Compound & Symmetry & System & Functional & Result \\
\hline
hexagonal TbH$_{3}$O$_{3}$(0001) surface & P6$_{3}$/m & 3.5 Å slab & r²SCAN & magnetic moment per atom 0.86 Bohr magnetons per atom \\
Li2CeN2 & P-3m1 & C substituting for N, 1 in 12 & MACE-MPA-0 (machine-learned potential) & substitution energy E$_{sub}$ 3.36 eV \\
ZrSe$_{2}$ & R-3m & ultrathin sheet, 1-layer slab & HSE06+D3 & average electron effective mass 0.38 m_0 \\
Mg$_{3}$Si$_{2}$(100) surface & P4$_{3}$2$_{1}$2 & 7.8 Å slab & DFT-LDA & work function 4.00 eV \\